DFT-r2SCAN run on Al2 Ni1 [#189] finished: V/N = 13.1 A^3/atom
PBEsol+DMFT at 600 K with a fixed double counting run on Mn2 Nb9 S6 [#189], double counting: fixed, bands: pbesol, kelvin: 600 finished: share of the density of states projected onto magnetic ions at the poorer gap edge in dynamical mean-field theory (0 if there is no gap or a wide band sets it) = 0.00 %
r2SCAN+rVV10 run on MgMoF8 [P21] finished: heat of formation = -3.02 eV atom⁻¹
DFT-r2SCAN run on N1 Sc4 [#10] finished: heat of formation = -0.81 eV atom⁻¹
DFT-r2SCAN run on Co1 Fe1 Si1 Ti2 [#8] (remark: the magnetic order is undecided) finished: largest local moment = 2.36 Bohr magnetons, saturation magnetization = 0.37 T, magnitude of the spin polarisation P at the Fermi energy = 4 %, lowest energy among non-FM spin configurations, referenced to FM = 2 meV per magnetic atom
DFT-r2SCAN run on Mg3MnScN4 [P2/m] finished: heat of formation = -1.06 eV atom⁻¹
DFT-r2SCAN run on Ba9 O27 Ta8 Ti1 [#123] finished: V/N = 13.6 A^3/atom
r2SCAN+rVV10 run on Al1 Mg1 O1 P1 [#62] finished: heat of formation = -1.80 eV atom⁻¹
DFT-r2SCAN run on MgScN [P3m1] finished: heat of formation = -1.44 eV atom⁻¹
DFT-HSE06 run on Zr2AlN [P63/mmc] finished: ρ_calc = 5.72 g/cm³
DFT-HSE06 run on K2 Li1 O9 Sb3 [#34] finished: computed minimum direct energy gap = 4.04 eV
DFT-r2SCAN run on ScRuMoO6 [P-421m] finished: net magnetization = 0.00 Bohr magnetons per atom